thermal-mode ALD Mo on Mo(110) (precursor: MoOCl$_{3}$, co-reactant: B$_{2}$H$_{6}$), doses: 10 Pa for 2 s then 100 Pa for 10 s, with 5 s purges by a mean-field microkinetic model on rev-vdW-DF2 (worse than guessing on published processes) (remark: this model missed its lab check; by-products leave only because the model's crowding weakens their binding; self-limited growth) => net growth per cycle (GPC) of Mo at 400 °C 19 atoms/nm²